Simulation summary

1. In2IrLi (Fm-3m, #225), r2SCAN lattice parameters and atomic positions: PBEsol Sharvin conductance per unit area through the (001) plane 0.783 ×10¹⁵ S/m², Sharvin conductance per unit area through the (110) plane 0.758 ×10¹⁵ S/m², Sharvin conductance per unit area through the (111) plane 0.770 ×10¹⁵ S/m²
2. Tl11Cd2Cs5 (Amm2, #38), r2SCAN cell and atomic positions, with b > c > a: r2SCAN Sharvin conductance per unit area through the (001) plane 0.0281 ×10¹⁵ S/m², Sharvin conductance per unit area through the (100) plane 0.221 ×10¹⁵ S/m², Sharvin conductance per unit area through the (010) plane 0.0397 ×10¹⁵ S/m², Sharvin conductance per unit area through the (110) plane 0.211 ×10¹⁵ S/m², Sharvin conductance per unit area through the (101) plane 0.204 ×10¹⁵ S/m², Sharvin conductance per unit area through the (011) plane 0.0334 ×10¹⁵ S/m²
3. AuTe2Cl (Cmcm, #63), r2SCAN cell and atomic positions, with b > c > a: HSE06 (remark: without dispersion, so weakly bound layers or chains may lie too far apart; its Fermi surface is small, so slight doping could change this greatly) Sharvin conductance per unit area through the (001) plane 0.0129 ×10¹⁵ S/m², Sharvin conductance per unit area through the (100) plane 0.0193 ×10¹⁵ S/m², Sharvin conductance per unit area through the (010) plane 0.00243 ×10¹⁵ S/m², Sharvin conductance per unit area through the (110) plane 0.0184 ×10¹⁵ S/m², Sharvin conductance per unit area through the (101) plane 0.0191 ×10¹⁵ S/m², Sharvin conductance per unit area through the (011) plane 0.0106 ×10¹⁵ S/m²
4. LuSi (lutetium monosilicide) (Cmcm, #63), r2SCAN-relaxed structure, c < a < b: r2SCAN Sharvin conductance per unit area through the (111) plane 0.573 ×10¹⁵ S/m²
5. RhLi4H4 (I4/m, #87), r2SCAN lattice parameters and atomic positions: PBEsol Sharvin conductance per unit area through the (001) plane 0.421 ×10¹⁵ S/m², Sharvin conductance per unit area through the (100) plane 0.341 ×10¹⁵ S/m², Sharvin conductance per unit area through the (110) plane 0.331 ×10¹⁵ S/m², Sharvin conductance per unit area through the (101) plane 0.422 ×10¹⁵ S/m², Sharvin conductance per unit area through the (111) plane 0.411 ×10¹⁵ S/m²
6. B19 PtMo: r²SCAN+SOC (remark: not checked against measurements) Sharvin conductance per unit area through the (111) plane 0.823 ×10¹⁵ S/m², average Sharvin conductance per unit area over all plane orientations 0.731 ×10¹⁵ S/m²
7. PbMgLi2 (Fm-3m, #225), r2SCAN lattice parameters and atomic positions: PBEsol Sharvin conductance per unit area through the (001) plane 0.397 ×10¹⁵ S/m², Sharvin conductance per unit area through the (110) plane 0.424 ×10¹⁵ S/m², Sharvin conductance per unit area through the (111) plane 0.432 ×10¹⁵ S/m²
8. GaRhLi2 (F-43m, #216), r2SCAN lattice parameters and atomic positions: r2SCAN Sharvin conductance per unit area through the (001) plane 0.809 ×10¹⁵ S/m², Sharvin conductance per unit area through the (110) plane 0.765 ×10¹⁵ S/m², Sharvin conductance per unit area through the (111) plane 0.766 ×10¹⁵ S/m²
9. Ni2LaGe2 (I4/mmm, #139), r2SCAN lattice parameters and atomic positions: PBEsol Sharvin conductance per unit area through the (001) plane 0.690 ×10¹⁵ S/m², Sharvin conductance per unit area through the (100) plane 0.617 ×10¹⁵ S/m², Sharvin conductance per unit area through the (110) plane 0.603 ×10¹⁵ S/m², Sharvin conductance per unit area through the (101) plane 0.673 ×10¹⁵ S/m², Sharvin conductance per unit area through the (111) plane 0.642 ×10¹⁵ S/m²
10. L12 Rh3Sc: RPBE (remark: not checked against measurements) Sharvin conductance per unit area through the (001) plane 1.01 ×10¹⁵ S/m², Sharvin conductance per unit area through the (110) plane 0.970 ×10¹⁵ S/m², Sharvin conductance per unit area through the (111) plane 0.971 ×10¹⁵ S/m², average Sharvin conductance per unit area over all plane orientations 0.986 ×10¹⁵ S/m²
11. L12 Rh3Zr: r2SCAN (remark: not checked against measurements) Sharvin conductance per unit area through the (001) plane 0.988 ×10¹⁵ S/m², Sharvin conductance per unit area through the (110) plane 1.01 ×10¹⁵ S/m², Sharvin conductance per unit area through the (111) plane 1.05 ×10¹⁵ S/m², average Sharvin conductance per unit area over all plane orientations 1.02 ×10¹⁵ S/m²
12. CdY2Ge2 (P4/mbm, #127), r2SCAN lattice parameters and atomic positions: r²SCAN+SOC Sharvin conductance per unit area through the (001) plane 0.290 ×10¹⁵ S/m², Sharvin conductance per unit area through the (100) plane 0.198 ×10¹⁵ S/m², Sharvin conductance per unit area through the (110) plane 0.198 ×10¹⁵ S/m², Sharvin conductance per unit area through the (101) plane 0.284 ×10¹⁵ S/m², Sharvin conductance per unit area through the (111) plane 0.275 ×10¹⁵ S/m²